HSE06 hybrid DFT predicts that a (001)-oriented monoclinic Ta₂WGe₃Si₃ surface (space group C2, no. 5) (thickness t = 6.6 Å) (remark: doubtful: it includes the strain energy of another functional's geometry) has a γ_surf of 2.18 J m-2.
HSE06 hybrid DFT predicts that a (110)-oriented tetragonal Ir₂Co₃ surface (space group I4/mmm, no. 139) (thickness t = 5.6 Å) (remark: doubtful: it includes the strain energy of another functional's geometry) has a γ_surf of 2.51 J m-2.
rev-vdW-DF2 gives a (110)-oriented cubic Cs₂RbGaF₆ surface (space group Fm3̄m, no. 225) (thickness t = 12.9 Å) (remark: doubtful: it includes the strain energy of another functional's geometry) a γ_surf of 0.44 J m-2.
HISS+SOC predicts that the (11-20) surface of MgBiO3 (space group R-3) (5.6 Å film) (remark: doubtful: it includes the strain energy of another functional's geometry) has a γ_surf of 0.40 J m-2.
HISS predicts that a (010)-oriented monoclinic HgZn₂SSe₂ surface (space group Cm, no. 8) (thickness t = 4.0 Å) (remark: doubtful: it includes the strain energy of another functional's geometry) has a γ_surf of 0.26 J m-2.
r2SCAN+SOC gives the (100) surface of Ba4CaF10 (space group I4/m) (9.5 Å film) (remark: doubtful: it includes the strain energy of another functional's geometry) a γ_surf of 0.97 J m-2.
HSEsol predicts that a (111)-oriented cubic Ca₆Mg₂N surface (space group Fm3̄m, no. 225) (thickness t = 11.8 Å) (remark: doubtful: it includes the strain energy of another functional's geometry) has a γ_surf of 0.59 J m-2.
r2SCAN meta-GGA predicts that a (110)-oriented monoclinic Sc₈RuCu₂ surface (space group C2/m, no. 12) (thickness t = 13.4 Å) has a γ_surf of 1.58 J m-2.